Relaxed structures from a DFT study of interstitial O near the interface of HfSiO4 on Si(001)

They can include metastable forms and reference structures, such as a clean host or a free molecule. Learned potentials proposed many of the starting structures, and made any amorphous part.

A periodic cell (H4Hf19O89Si123, charge -2), relaxed in r2SCAN:
235
Lattice="10.8885 0 0 0 10.8885 0 -1.2979 0.0441 32.6726" pbc="T T T"
O 9.321 1.384 0.1
O 1.209 3.947 0.05
O 3.659 6.824 0.159
Si 0.254 5.248 0.38
Si 4.836 5.723 0.434
Si 5.577 10.277 0.364
Si 8.169 2.47 0.568
Si 7.402 8.676 0.576
Si 2.258 2.864 0.71
Si 2.551 7.928 0.662
Si 10.398 0.326 0.77
Si 6.499 1.24 1.708
Si 9.348 4.179 1.691
Si 6.465 6.87 1.756
Si 3.821 9.546 1.808
Si 3.828 4.12 1.888
Si 9.145 9.575 1.89
Si 1.093 6.743 2.006
Si 1.034 1.463 2.099
Si 5.204 2.677 3.118
Si 7.901 5.489 3.052
Si 2.47 0.01 3.217
Si 5.114 8.16 3.23
Si 10.545 8.174 3.192
Si 7.824 0.036 3.27
Si 10.568 2.892 3.308
Si 2.482 5.433 3.344
Si 6.56 4.095 4.468
Si 9.193 6.817 4.546
Si 1.07 9.533 4.542
Si 3.817 1.388 4.561
Si 9.209 1.437 4.585
Si 6.476 9.534 4.602
Si 1.076 4.133 4.691
Si 3.811 6.834 4.652
Si 10.602 0.041 5.896
Si 7.865 2.78 5.941
Si 5.207 5.439 5.91
Si 7.855 8.173 5.939
Si 5.137 0.026 5.956
Si 2.446 2.72 5.963
Si 10.569 5.509 5.966
Si 2.414 8.202 5.958
Si 1.068 1.365 7.316
Si 6.508 1.401 7.293
Si 3.818 4.106 7.284
Si 9.228 4.124 7.325
Si 6.519 6.807 7.325
Si 1.048 6.856 7.317
Si 3.773 9.564 7.329
Si 9.24 9.56 7.263
Si 7.875 0.023 8.629
Si 2.435 5.476 8.628
Si 2.418 0.024 8.705
Si -0.293 2.746 8.67
Si 5.161 2.757 8.661
Si 7.878 5.467 8.709
Si -0.303 8.22 8.662
Si 5.142 8.183 8.674
Si 3.81 1.408 10.025
Si 9.207 1.378 10.015
Si 1.097 4.119 10.009
Si 3.762 6.824 10.033
Si 9.242 6.859 10.039
Si 6.529 9.555 10.022
Si 6.499 4.101 10.061
Si 1.051 9.541 10.057
Si -0.328 0.023 11.376
Si 5.171 0.044 11.376
Si 7.841 2.708 11.412
Si 2.481 2.79 11.383
Si -0.264 5.49 11.362
Si 5.127 5.479 11.402
Si 2.41 8.174 11.425
Si 7.872 8.197 11.416
Si 1.086 1.399 12.638
Si 9.238 4.119 12.664
Si 3.818 9.566 12.717
Si 6.474 1.365 12.84
Si 3.819 4.132 12.828
Si 1.06 6.805 12.816
Si 6.479 6.835 12.765
Si 9.217 9.57 12.791
Si 2.426 0.055 14.001
Si -0.243 2.772 13.954
Si 7.837 5.399 14.043
Si -0.337 8.176 14.145
Si 5.156 8.252 14.144
Si 5.146 2.76 14.245
Si 2.456 5.48 14.212
Si 7.835 10.877 14.204
Si 9.293 1.457 15.309
Si 1.044 4.055 15.45
Si 9.071 6.831 15.415
Si 1.129 9.564 15.38
Si 3.652 1.399 15.502
Si 6.604 4.076 15.6
Si 3.84 6.884 15.558
Si 6.517 9.505 15.68
Si -0.158 0.176 16.599
Si -0.509 5.346 16.604
Si 5.621 5.894 16.716
Si 2.709 8.549 16.821
Si 4.888 10.804 16.805
Si 1.991 2.439 16.913
Si 8.369 2.969 16.851
Si 7.328 7.559 16.897
O 0.885 1.252 17.319
O 9.354 4.235 17.255
O 3.841 9.652 17.465
H 9.975 10.322 17.637
O 0.272 6.278 17.667
O 5.346 0.825 18.092
H 5.248 5.535 18.104
O 8.258 2.048 18.154
O 2.017 8.279 18.269
O 2.336 2.954 18.395
O 7.669 7.554 18.493
Hf 0.554 7.238 19.345
O 3.139 0.64 19.605
Si 4.769 0.999 19.596
O -0.299 0.471 19.905
O 9.904 8.61 19.892
Hf 3.182 9.427 19.937
O 9.822 5.905 20.013
O 4.155 7.73 19.962
Hf 8.851 1.718 20.061
Hf 1.498 2.091 20.076
O 5.075 2.451 20.202
O -0.118 3.275 20.179
O 4.338 5.044 20.187
O 7.505 0.381 20.314
O 1.951 6.273 20.259
O 8.317 3.664 20.445
Hf 8.245 7.302 20.398
O 1.257 9.212 20.384
O 5.196 10.532 20.445
Si 9.706 4.409 20.73
Si 3.531 6.383 20.652
Si -0.226 9.885 20.679
Si 4.249 3.638 20.989
O 2.706 3.211 21.102
O 7.581 8.988 21.282
Si 6.599 10.353 21.445
O 7.051 6.213 21.646
O 1.422 0.994 21.925
O 3.192 9.744 22.01
O 9.276 1.719 22.188
O 3.648 6.596 22.224
O -0.569 10.031 22.217
O 9.948 4.743 22.3
O 9.282 7.363 22.366
O 4.915 3.894 22.467
O 6.847 0.562 22.647
O 5.707 9.22 22.591
Si 2.678 0.268 22.709
O 3.858 1.324 22.887
Si 7.966 1.613 23.194
Si 9.652 6.036 23.239
Hf 7.325 7.99 23.207
Hf 6.542 5.018 23.349
Hf 4.123 8.16 23.335
O 7.245 3.05 23.447
Hf -0.129 0.588 23.613
O 5.715 6.927 23.889
O 2.082 7.957 23.967
O 8.239 5.88 24.06
O 1.926 10.752 24.072
Hf 4.603 2.645 24.174
O 0.04 6.175 24.186
O 8.788 0.873 24.406
O 7.764 9.074 24.692
Si 1.368 6.79 24.853
O 5.626 1.242 25.018
O -0.242 9.962 25.036
O 2.504 5.642 25.088
O 0.403 1.824 25.229
O 5.59 4.392 25.153
O 4.004 9.128 25.186
O 3.061 3.106 25.314
Hf 1.776 9.395 25.707
Hf 8.83 10.185 25.895
Si 2.517 4.397 26.126
O 1.03 7.608 26.202
Si 5.943 1.049 26.573
Si 0.45 1.22 26.712
Si 4.527 9.233 26.721
O 1.029 4.43 26.801
O 7.474 0.644 26.853
O 1.459 10.891 26.933
O 5.099 10.679 27.091
O -1.031 0.777 27.16
Hf 5.63 4.404 27.193
O 5.593 8.096 27.151
O 5.673 2.481 27.264
O 3.531 4.61 27.411
O 8.84 8.863 27.374
O 3.124 9.101 27.513
O 7.5 4.896 27.664
O 1.014 2.135 28.039
O 9.464 3.342 28.646
Hf 0.498 4.168 28.624
Hf 8.458 1.122 28.719
Si 5.652 7.652 28.738
O 3.464 0.914 28.815
O 5.015 6.155 28.754
Si 8.554 4.717 28.874
Si 8.315 8.836 28.89
O -1.013 5.724 28.968
Si 2.145 1.692 29.226
O 7.225 7.642 29.168
O 7.678 10.248 29.276
O 5.173 3.782 29.536
O 1.547 5.745 29.586
O 4.739 8.627 29.625
Hf 3.176 9.889 29.564
O 2.22 3.28 29.717
Hf 3.566 4.99 29.678
O 7.132 2.096 29.761
O 1.443 8.833 29.761
O -0.976 0.702 29.888
O 9.658 8.586 29.852
O 7.662 4.596 30.238
O 1.566 0.597 30.287
Hf 0.118 7.095 30.282
Si 6.516 3.416 30.376
Hf 0.042 10.191 30.681
O 3.745 10.357 31.518
O 3.889 5.282 31.592
O -0.972 6.096 31.652
O 6.164 3.214 31.946
H 6.583 8.308 31.902
O 0.478 8.335 31.956
H 1.618 2.154 32.289
O -0.774 10.573 32.422

A periodic cell (H4Hf19O89Si123), relaxed in r2SCAN:
235
Lattice="10.8885 0 0 0 10.8885 0 -1.2979 0.0441 32.6726" pbc="T T T"
O 9.3 1.394 0.063
O 1.231 3.971 0.063
O 3.644 6.778 0.139
Si 5.741 10.309 0.438
Si 0.203 5.189 0.5
Si 4.875 5.742 0.456
Si 10.422 0.324 0.625
Si 8.146 2.446 0.587
Si 7.479 8.638 0.612
Si 2.295 2.891 0.723
Si 2.566 7.887 0.676
Si 9.328 4.125 1.745
Si 3.87 9.542 1.749
Si 6.558 1.232 1.806
Si 6.5 6.861 1.785
Si 3.882 4.119 1.896
Si 9.247 9.565 1.852
Si 1.065 1.411 2.02
Si 1.121 6.715 2.045
Si 7.916 5.472 3.09
Si 5.231 2.673 3.156
Si 5.145 8.164 3.225
Si 10.593 8.167 3.212
Si 2.507 10.878 3.181
Si 7.926 0.004 3.287
Si 10.603 2.817 3.292
Si 2.535 5.417 3.363
Si 6.589 4.082 4.503
Si 1.121 9.525 4.545
Si 3.835 1.365 4.559
Si 9.265 1.408 4.619
Si 9.225 6.807 4.555
Si 6.528 9.519 4.596
Si 1.108 4.093 4.669
Si 3.852 6.833 4.661
Si -0.231 0.018 5.918
Si 5.177 0.012 5.946
Si 5.239 5.434 5.928
Si 2.472 2.698 5.965
Si 7.906 2.76 5.954
Si 10.607 5.48 5.952
Si 2.454 8.192 5.967
Si 7.885 8.154 5.95
Si 1.107 1.351 7.335
Si 6.54 1.385 7.295
Si 3.844 4.092 7.284
Si 9.267 4.109 7.33
Si 1.081 6.834 7.308
Si 6.554 6.793 7.341
Si 9.275 9.541 7.268
Si 3.817 9.551 7.332
Si 2.465 5.461 8.631
Si 7.908 10.897 8.631
Si -0.26 2.733 8.68
Si 5.192 2.745 8.659
Si 7.914 5.451 8.716
Si -0.27 8.195 8.66
Si 5.176 8.171 8.685
Si 2.461 10.897 8.713
Si 3.847 1.397 10.029
Si 9.236 1.365 10.021
Si 1.126 4.11 10.016
Si 3.791 6.81 10.038
Si 9.274 6.846 10.043
Si 6.564 9.544 10.027
Si 6.529 4.087 10.062
Si 1.083 9.522 10.053
Si 5.206 0.032 11.38
Si 7.867 2.695 11.415
Si 2.511 2.777 11.382
Si -0.234 5.483 11.369
Si 5.159 5.466 11.405
Si 2.438 8.161 11.427
Si 7.905 8.186 11.419
Si -0.3 10.889 11.375
Si 1.118 1.379 12.63
Si 9.261 4.113 12.661
Si 3.846 9.555 12.716
Si 6.504 1.351 12.847
Si 3.845 4.119 12.827
Si 1.084 6.802 12.824
Si 6.509 6.83 12.766
Si 9.246 9.555 12.802
Si -0.218 2.754 13.931
Si 2.456 0.041 14.003
Si 7.868 5.401 14.043
Si 5.179 8.245 14.146
Si 5.166 2.742 14.241
Si 2.482 5.474 14.207
Si -0.308 8.171 14.168
Si 7.862 10.86 14.215
Si 9.328 1.448 15.3
Si 1.062 4.039 15.421
Si 9.097 6.824 15.44
Si 1.163 9.567 15.401
Si 3.676 1.382 15.511
Si 6.614 4.076 15.574
Si 3.864 6.874 15.558
Si 6.528 9.497 15.695
Si -0.118 0.194 16.611
Si -0.491 5.303 16.593
Si 5.633 5.873 16.719
Si 8.364 2.968 16.798
Si 2.738 8.53 16.833
Si 4.9 10.794 16.838
Si 2.017 2.449 16.891
Si 7.326 7.546 16.898
O 9.371 4.199 17.255
O 0.908 1.274 17.382
O 3.848 9.644 17.537
H 9.997 10.328 17.627
O 0.32 6.179 17.692
O 5.348 0.826 18.127
O 8.194 2.05 18.107
H 5.26 5.512 18.109
O 2.057 8.223 18.291
O 2.369 2.996 18.374
O 7.621 7.543 18.514
Hf 0.561 7.181 19.324
O 3.132 0.655 19.626
Si 4.764 1.013 19.62
O -0.344 0.466 19.845
O 9.887 8.576 19.79
Hf 3.174 9.43 19.901
Hf 8.813 1.74 19.968
Hf 1.494 2.112 19.978
O 9.789 5.903 20.026
O 4.138 7.747 20.089
O 5.066 2.461 20.245
O -0.138 3.277 20.159
O 7.484 0.407 20.324
O 4.313 5.06 20.275
O 1.926 6.274 20.341
O 1.246 9.235 20.348
Hf 8.213 7.303 20.387
O 8.299 3.656 20.462
Si -0.255 9.859 20.518
O 5.178 10.552 20.492
Si 9.691 4.405 20.737
Si 3.5 6.39 20.746
Si 4.214 3.629 21.028
O 2.671 3.184 21.095
O 7.565 9.003 21.292
Si 6.596 10.381 21.463
O 7.007 6.24 21.677
O 1.36 0.963 21.886
O 9.308 1.686 22.119
O 3.146 9.777 22.062
O -0.651 9.923 22.082
O 9.933 4.748 22.314
O 3.607 6.606 22.326
O 9.257 7.376 22.365
O 4.866 3.885 22.525
O 5.709 9.267 22.636
Si 2.641 0.316 22.716
O 6.894 0.585 22.678
O 3.805 1.379 22.916
Si 7.997 1.691 23.138
Si 9.624 6.05 23.24
Hf 7.316 8.021 23.222
Hf -0.203 0.418 23.321
Hf 6.505 5.057 23.346
O 7.294 3.119 23.404
Hf 4.102 8.218 23.35
O 5.703 6.985 23.928
O 2.056 8.024 24.029
O 1.827 0.037 24.105
O 8.212 5.908 24.07
Hf 4.536 2.678 24.234
O 0.003 6.224 24.203
O 8.89 1.023 24.366
O 7.824 9.154 24.688
Si 1.312 6.854 24.89
O -0.251 10.049 24.97
O 5.562 1.228 25.054
O 5.562 4.391 25.176
O 2.4 5.686 25.206
O 3.93 9.262 25.202
O 2.96 3.135 25.34
Hf 1.721 9.472 25.741
Hf 8.846 10.355 25.81
Si 2.463 4.415 26.207
O 0.953 7.714 26.216
Si 5.87 1.089 26.613
Si 4.504 9.259 26.72
O 7.429 0.74 26.915
O 0.999 4.313 26.925
O -1.072 1.173 26.987
O 5.601 8.101 27.003
Hf 5.615 4.424 27.222
O 1.235 10.706 27.206
O 5.108 10.685 27.211
O 5.532 2.503 27.275
O 8.998 9.238 27.435
O 3.509 4.654 27.456
O 3.169 9.161 27.609
O 7.537 4.68 27.718
Si 0.198 0.783 27.853
O 1.096 2.061 28.391
Si 5.823 7.653 28.575
Hf 8.395 1.085 28.696
O 5.113 6.197 28.694
Hf 0.526 4.11 28.772
O 9.497 3.18 28.899
O 7.415 7.624 28.872
Si 8.429 8.905 28.906
O 3.652 1.154 28.983
Si 8.54 4.548 28.974
O -1.054 5.583 29.035
O -0.573 0.279 29.221
O 7.753 10.269 29.45
Si 2.318 1.796 29.535
O 5.145 3.825 29.542
O 1.162 8.532 29.478
O 5.137 8.732 29.535
Hf 3.749 10.109 29.615
O 7.068 2.065 29.703
Hf 3.593 5.107 29.719
O 1.487 5.715 29.691
O 2.317 3.388 29.908
O 9.649 8.507 29.916
O 7.622 4.519 30.314
Si 6.445 3.369 30.401
Hf -0.085 6.917 30.397
O 2.252 8.92 30.371
O 1.701 0.655 30.501
Hf 0.336 10.031 30.714
O 4.161 10.547 31.515
O 3.987 5.375 31.596
O -1.191 6.044 31.769
O 6.08 3.111 31.948
H 6.602 8.285 31.912
O 0.414 8.291 31.98
O -0.907 10.753 32.028
H 1.667 2.222 32.288

A periodic cell (H4Hf19O89Si123), relaxed in r2SCAN:
235
Lattice="10.8885 0 0 0 10.8885 0 -1.2979 0.0441 32.6726" pbc="T T T"
O 1.206 3.96 0.079
O 9.214 1.464 0.172
O 3.576 6.773 0.167
Si 0.267 5.262 0.444
Si 4.834 5.75 0.446
Si 5.645 10.269 0.452
Si 8.073 2.546 0.634
Si 7.436 8.666 0.635
Si 10.298 0.375 0.731
Si 2.58 7.958 0.714
Si 2.282 2.904 0.752
Si 9.325 4.221 1.715
Si 6.471 1.268 1.777
Si 6.453 6.881 1.792
Si 3.845 4.154 1.923
Si 3.857 9.557 1.854
Si 9.166 9.588 1.918
Si 1.037 1.428 2.038
Si 1.095 6.784 2.041
Si 7.89 5.509 3.092
Si 2.463 0.012 3.227
Si 5.181 2.695 3.172
Si 10.549 8.196 3.237
Si 7.837 0.055 3.298
Si 10.571 2.871 3.275
Si 5.127 8.166 3.278
Si 2.495 5.467 3.367
Si 6.562 4.104 4.501
Si 3.795 1.396 4.587
Si 9.222 1.451 4.602
Si 9.184 6.834 4.575
Si 1.079 9.545 4.574
Si 6.489 9.549 4.629
Si 1.073 4.13 4.669
Si 3.817 6.848 4.693
Si 10.609 0.054 5.918
Si 5.211 5.446 5.94
Si 5.134 0.035 5.969
Si 2.432 2.733 5.976
Si 7.874 2.788 5.959
Si 10.57 5.503 5.962
Si 2.42 8.213 5.989
Si 7.857 8.187 5.971
Si 1.068 1.377 7.337
Si 6.513 1.406 7.301
Si 3.816 4.109 7.297
Si 9.235 4.13 7.338
Si 1.049 6.85 7.321
Si 6.522 6.814 7.349
Si 9.248 9.57 7.281
Si 3.781 9.572 7.351
Si 7.877 0.029 8.641
Si 2.437 5.478 8.639
Si 2.423 0.032 8.718
Si -0.293 2.753 8.688
Si 5.165 2.761 8.666
Si 7.884 5.472 8.721
Si -0.298 8.217 8.666
Si 5.145 8.189 8.695
Si 3.82 1.411 10.032
Si 9.209 1.381 10.027
Si 1.101 4.123 10.022
Si 3.765 6.825 10.044
Si 9.248 6.863 10.046
Si 6.537 9.559 10.033
Si 6.503 4.102 10.066
Si 1.057 9.538 10.059
Si 5.179 0.045 11.383
Si 7.842 2.709 11.419
Si 2.488 2.789 11.384
Si -0.258 5.498 11.369
Si 5.133 5.478 11.407
Si 2.414 8.175 11.431
Si 7.881 8.199 11.422
Si -0.325 10.902 11.378
Si 1.099 1.385 12.629
Si 9.242 4.123 12.66
Si 3.826 9.564 12.717
Si 6.482 1.361 12.847
Si 3.824 4.127 12.828
Si 1.063 6.812 12.824
Si 6.49 6.837 12.764
Si 9.226 9.565 12.802
Si -0.234 2.762 13.926
Si 2.435 0.046 14.003
Si 7.848 5.405 14.042
Si 5.164 8.251 14.139
Si 5.147 2.75 14.241
Si 2.462 5.48 14.203
Si -0.328 8.179 14.166
Si 7.843 10.87 14.211
Si 9.314 1.454 15.291
Si 1.05 4.038 15.418
Si 9.082 6.825 15.432
Si 1.146 9.569 15.402
Si 3.663 1.381 15.506
Si 3.852 6.875 15.546
Si 6.599 4.077 15.577
Si 6.519 9.496 15.685
Si -0.135 0.199 16.606
Si -0.504 5.303 16.582
Si 5.618 5.878 16.713
Si 8.355 2.968 16.796
Si 2.732 8.527 16.82
Si 4.894 10.788 16.822
Si 2.01 2.445 16.888
Si 7.317 7.544 16.889
O 9.356 4.205 17.251
O 0.894 1.277 17.375
O 3.845 9.637 17.521
H 9.971 10.34 17.619
O 0.32 6.183 17.667
O 5.356 0.813 18.108
O 8.203 2.037 18.098
H 5.242 5.524 18.103
O 2.068 8.205 18.281
O 2.378 2.979 18.37
O 7.624 7.532 18.501
Hf 0.577 7.159 19.312
O 3.147 0.632 19.616
Si 4.78 0.988 19.605
O -0.316 0.441 19.833
O 9.906 8.554 19.767
Hf 3.19 9.404 19.889
Hf 8.834 1.711 19.954
Hf 1.514 2.087 19.977
O 9.808 5.874 20.003
O -0.12 3.25 20.141
O 4.152 7.72 20.075
O 5.088 2.434 20.228
O 4.332 5.031 20.239
O 7.507 0.373 20.296
O 1.944 6.238 20.314
O 1.265 9.202 20.342
O 8.317 3.626 20.445
Hf 8.236 7.276 20.364
Si -0.235 9.832 20.504
O 5.198 10.524 20.468
Si 9.708 4.377 20.716
Si 3.516 6.356 20.722
Si 4.239 3.607 21.003
O 2.698 3.158 21.09
O 7.596 8.974 21.271
Si 6.619 10.348 21.437
O 7.041 6.211 21.654
O 1.388 0.934 21.883
O 3.168 9.742 22.046
O 9.333 1.65 22.101
O -0.633 9.893 22.065
O 9.953 4.717 22.292
O 3.624 6.556 22.302
O 9.291 7.347 22.346
O 4.902 3.869 22.493
O 6.917 0.553 22.649
O 5.733 9.23 22.605
Si 2.67 0.279 22.709
O 3.842 1.333 22.905
Si 8.022 1.652 23.12
Si 9.655 6.02 23.22
Hf 7.342 7.989 23.195
Hf -0.178 0.38 23.31
Hf 6.547 5.025 23.329
Hf 4.129 8.173 23.317
O 7.332 3.09 23.37
O 5.732 6.948 23.898
O 2.082 7.96 24.012
O 8.245 5.885 24.053
O 1.858 10.88 24.097
Hf 4.59 2.656 24.186
O 0.036 6.165 24.183
O 8.912 0.976 24.347
O 7.84 9.12 24.664
Si 1.346 6.785 24.875
O -0.224 9.99 24.937
O 5.691 1.276 25.001
O 5.622 4.363 25.165
O 2.433 5.619 25.197
O 3.969 9.187 25.161
O 3.031 3.075 25.32
Hf 1.755 9.399 25.714
Hf 8.879 10.295 25.79
Si 2.525 4.345 26.194
O 0.982 7.645 26.199
Si 5.914 1.069 26.565
Si 4.557 9.23 26.678
O 7.45 0.65 26.905
O -1.042 1.14 26.94
O 1.064 4.19 26.901
O 5.707 8.132 27.001
O 5.059 10.706 27.069
Hf 5.697 4.396 27.213
O 1.21 10.57 27.213
O 5.623 2.464 27.292
O 3.579 4.593 27.436
O 9.054 9.149 27.394
O 3.218 9.03 27.546
O 7.611 4.692 27.734
Si 0.213 0.718 27.813
O 1.136 1.94 28.416
O 5.168 6.172 28.647
Si 5.885 7.63 28.562
Hf 8.394 1.073 28.667
Hf 0.584 4.006 28.749
O 9.534 3.154 28.87
O 7.473 7.593 28.907
Si 8.519 8.848 28.881
Si 8.641 4.57 28.978
O -0.918 5.558 29.048
O 3.504 0.762 29.119
O -0.603 0.263 29.173
O 7.851 10.218 29.429
O 5.247 3.815 29.52
O 5.16 8.688 29.525
Si 2.291 1.632 29.633
O 1.583 5.589 29.574
O 1.443 8.803 29.569
Hf 3.651 5.045 29.684
Hf 3.494 9.675 29.676
O 7.144 2.038 29.78
O 2.415 3.251 29.899
O -1.09 8.48 29.859
O 7.725 4.516 30.327
O 2.416 7.959 30.325
Si 6.533 3.38 30.413
Hf 0.25 6.985 30.355
O 1.503 0.665 30.69
Hf 0.094 10.134 30.798
O 3.94 5.386 31.581
O 3.894 10.275 31.564
O -0.881 6.135 31.714
O 6.084 3.193 31.948
H 6.58 8.321 31.94
O 0.533 8.484 31.987
O -1.162 10.788 32.056
H 1.7 2.257 32.337

A periodic cell (H4Hf19O89Si123), relaxed in r2SCAN:
235
Lattice="10.8885 0 0 0 10.8885 0 -1.2979 0.0441 32.6726" pbc="T T T"
O 9.217 1.432 0.121
O 1.177 3.975 0.088
O 3.52 6.802 0.064
Si 4.788 5.792 0.429
Si 5.631 10.248 0.413
Si 0.164 5.197 0.535
Si 10.346 0.352 0.616
Si 8.062 2.481 0.621
Si 7.424 8.642 0.612
Si 2.493 7.914 0.747
Si 2.259 2.917 0.759
Si 6.457 1.226 1.769
Si 9.267 4.149 1.764
Si 6.423 6.881 1.786
Si 3.822 9.533 1.817
Si 9.194 9.575 1.844
Si 3.831 4.167 1.911
Si 1.019 1.409 2.011
Si 1.068 6.712 2.097
Si 5.173 2.688 3.147
Si 7.849 5.493 3.095
Si 10.534 8.184 3.225
Si 2.449 10.889 3.204
Si 7.855 0.018 3.262
Si 10.558 2.823 3.289
Si 5.103 8.165 3.267
Si 2.493 5.429 3.402
Si 6.539 4.086 4.504
Si 3.785 1.385 4.565
Si 9.207 1.414 4.604
Si 9.166 6.822 4.562
Si 1.068 9.533 4.561
Si 6.489 9.535 4.607
Si 1.06 4.091 4.681
Si 3.809 6.84 4.696
Si 5.134 0.029 5.946
Si 10.602 0.032 5.919
Si 5.199 5.435 5.943
Si 2.427 2.706 5.979
Si 7.864 2.77 5.951
Si 10.559 5.49 5.95
Si 2.409 8.207 5.983
Si 7.843 8.17 5.963
Si 1.062 1.356 7.338
Si 6.503 1.395 7.296
Si 3.804 4.096 7.295
Si 9.227 4.117 7.329
Si 1.039 6.839 7.312
Si 6.516 6.801 7.348
Si 3.779 9.566 7.337
Si 9.237 9.551 7.277
Si 7.871 0.019 8.634
Si 2.428 5.47 8.634
Si 2.424 0.02 8.715
Si -0.297 2.744 8.681
Si 5.16 2.752 8.663
Si 7.881 5.46 8.717
Si -0.304 8.204 8.663
Si 5.14 8.183 8.688
Si 3.816 1.404 10.03
Si 9.204 1.373 10.021
Si 1.095 4.116 10.018
Si 3.759 6.818 10.037
Si 9.245 6.853 10.044
Si 6.533 9.552 10.029
Si 6.5 4.094 10.062
Si 1.054 9.528 10.054
Si 5.178 0.041 11.38
Si 7.841 2.704 11.415
Si 2.486 2.786 11.381
Si -0.26 5.492 11.369
Si 5.132 5.476 11.401
Si 2.412 8.169 11.427
Si 7.88 8.194 11.417
Si -0.325 10.898 11.371
Si 1.097 1.383 12.626
Si 9.24 4.118 12.659
Si 3.824 9.56 12.714
Si 6.482 1.359 12.843
Si 3.824 4.127 12.824
Si 1.063 6.808 12.822
Si 6.489 6.834 12.76
Si 9.227 9.563 12.797
Si -0.233 2.762 13.925
Si 2.436 0.046 14
Si 7.849 5.406 14.04
Si 5.167 8.252 14.136
Si 5.15 2.753 14.237
Si 2.465 5.481 14.201
Si -0.325 8.18 14.162
Si 7.846 10.87 14.207
Si 9.315 1.456 15.292
Si 1.053 4.042 15.415
Si 9.085 6.829 15.429
Si 1.149 9.57 15.401
Si 3.666 1.385 15.499
Si 3.858 6.878 15.544
Si 6.601 4.08 15.577
Si 6.522 9.5 15.682
Si -0.131 0.202 16.604
Si -0.498 5.312 16.581
Si 5.623 5.883 16.715
Si 8.36 2.976 16.796
Si 2.742 8.534 16.817
Si 4.901 10.801 16.819
Si 2.015 2.451 16.882
Si 7.323 7.551 16.89
O 9.362 4.214 17.247
O 0.9 1.281 17.363
O 3.854 9.65 17.52
H 9.979 10.346 17.623
O 0.326 6.194 17.666
O 5.365 0.832 18.101
O 8.213 2.052 18.101
H 5.244 5.528 18.104
O 2.087 8.21 18.281
O 2.384 2.987 18.363
O 7.636 7.546 18.501
Hf 0.593 7.171 19.311
O 3.166 0.652 19.617
Si 4.798 1.009 19.602
O -0.296 0.462 19.832
O 9.928 8.573 19.766
Hf 3.209 9.423 19.881
Hf 8.856 1.734 19.956
Hf 1.531 2.108 19.982
O 9.825 5.895 20.009
O -0.1 3.274 20.148
O 4.164 7.738 20.097
O 5.108 2.453 20.232
O 7.53 0.397 20.297
O 4.354 5.05 20.253
O 1.958 6.25 20.315
O 1.286 9.223 20.338
Hf 8.254 7.301 20.366
O 8.337 3.648 20.451
Si -0.215 9.852 20.503
O 5.223 10.545 20.461
Si 9.727 4.399 20.725
Si 3.527 6.369 20.735
Si 4.261 3.624 21.014
O 2.718 3.179 21.091
O 7.628 9.002 21.271
Si 6.643 10.374 21.437
O 7.063 6.23 21.654
O 1.407 0.959 21.877
O 3.193 9.773 22.036
O 9.352 1.673 22.103
O -0.609 9.915 22.065
O 9.975 4.744 22.3
O 3.629 6.563 22.316
O 9.309 7.374 22.346
O 4.918 3.884 22.509
O 5.765 9.257 22.59
Si 2.689 0.305 22.702
O 6.934 0.585 22.65
O 3.853 1.366 22.922
Si 8.041 1.684 23.121
Si 9.677 6.051 23.223
Hf 7.373 8.023 23.203
Hf -0.161 0.403 23.313
Hf 6.567 5.053 23.326
Hf 4.158 8.203 23.295
O 7.359 3.126 23.373
O 5.758 6.979 23.89
O 2.134 8.002 24.038
O 8.266 5.916 24.057
O 1.873 10.899 24.082
Hf 4.583 2.688 24.215
O 0.062 6.217 24.179
O 8.928 1.016 24.353
O 7.852 9.166 24.671
Si 1.357 6.845 24.893
O -0.218 10.032 24.943
O 5.688 1.307 25.033
O 4.07 9.27 25.096
O 5.629 4.395 25.172
O 2.428 5.671 25.238
O 3.018 3.128 25.346
Hf 1.81 9.456 25.716
Hf 8.896 10.345 25.798
Si 2.515 4.394 26.226
O 0.974 7.724 26.196
Si 5.933 1.109 26.598
Si 4.62 9.265 26.622
O 7.473 0.706 26.939
O -1.036 1.186 26.979
O 1.06 4.271 26.964
O 5.742 8.151 26.992
O 5.108 10.722 27.116
O 1.314 10.818 27.066
Hf 5.697 4.43 27.214
O 5.602 2.503 27.307
O 3.243 9.071 27.428
O 9.056 9.188 27.4
O 3.573 4.634 27.466
Si 0.254 0.793 27.821
O 7.613 4.696 27.753
O 1.129 2.033 28.481
O 5.2 6.178 28.636
Si 5.879 7.658 28.561
Hf 8.444 1.08 28.706
Hf 0.585 4.089 28.811
O 9.552 3.183 28.918
O 7.463 7.65 28.945
Si 8.549 8.874 28.891
Si 8.609 4.558 29.017
O 3.55 0.934 29.104
O -0.972 5.579 29.129
O 1.459 9.415 29.077
O -0.536 0.285 29.183
O 5.215 3.822 29.549
O 5.039 8.656 29.494
O 7.897 10.231 29.474
Hf 3.487 9.86 29.587
Si 2.304 1.735 29.669
Hf 3.664 5.079 29.698
O 1.555 5.717 29.701
O 7.133 2.045 29.759
O -1.017 8.466 29.821
O 2.401 3.356 29.943
O 1.841 8.599 30.268
Si 6.503 3.36 30.423
O 7.682 4.508 30.353
Hf 0.04 6.904 30.523
O 1.596 0.746 30.744
Hf 0.278 10.101 30.759
O 3.932 10.303 31.513
O 3.963 5.432 31.586
O -1.156 6.079 31.804
H 6.537 8.271 31.915
O -1.067 10.844 31.948
O 6.054 3.15 31.955
O 0.288 8.403 32.113
H 1.679 2.291 32.337
